DFT results

At the r2SCAN meta-GGA level, 3C-SiC (F-43m) with Se on 6.25% of the C sites (3.0×10²¹ cm⁻³) (periodic array of neutral dopants, at the undoped r2SCAN lattice, no spin-orbit coupling) (remark: not checked against measurements) shows a shift on doping of the lowest level into which the conduction band edge splits of -1.231 eV, a spectral weight of the lowest level into which the conduction band edge splits of 32 %, a shift on doping of the second-lowest level into which the conduction band edge splits of 0.107 eV and a spectral weight of the second-lowest level into which the conduction band edge splits of 66 %.